| formula | symmetry | method | remark | formation energy referenced to the Pm3̄m phases of LaAlO₃ and LuAlO₃ [meV per atom] |
|---|---|---|---|---|
| lanthanum lutetium aluminum oxide (LaLu₃Al₄O₁₂) | Im3̄m, #229 | r2SCAN+rVV10 | doubtful: it includes the strain energy of another functional's geometry | 5.721 |